First-principles data

α-cristobalite SiO2(101) with 4.9 NH2 per nm², reaction Mo(CO)6 → Mo(CO)5* + CO, 1.63 nm² cell; r²SCAN+rVV10 (remark: the slab has a lower form; the surface is metastable, as it has a lower form); newly formed Mo-N bond length in the product: 2.34 Å
chlorinated monoclinic HfO2(-111), with 2.3 terminal Cl and 6.9 bridging Cl per nm², reaction Mo(PhEt)2 → Mo(PhEt)* + PhEt (Mo(PhEt)2 = bis(ethylbenzene)molybdenum), 1.31 nm² cell, gas at 10 Pa; transition-state theory on optB88-vdW//r²SCAN+rVV10 (remark: r2SCAN+rVV10 missed its lab check on sticking probabilities; a lower path may exist; a spin crossing wasn't calculated; an electron probably moves on adsorption; includes the strain of a crowded layer; the saddle may be that of another motion); Arrhenius activation energy at 250 °C, relative to the adsorbed state: 1.59 eV; log10 of the first-order rate constant for reaction of the adsorbed species, in s⁻¹, at 250 °C: -1.9